Simulation summary

r²SCAN gives La₄Y₂O₉ (lanthanum yttrium oxide) (space group No. 164) an electron band mass of 1.17 m_e.
HISS+SOC predicts that PbZn₃Se₄ (lead zinc selenide) (space group No. 160) has an electron band mass of 0.65 m_e.
HSE gives Al₆N₅P (space group No. 157) an electron band mass of 0.30 m_e.
r²SCAN predicts that ordered Ba₀.₈Ca₀.₂S (space group No. 139) has an electron band mass of 0.47 m_e.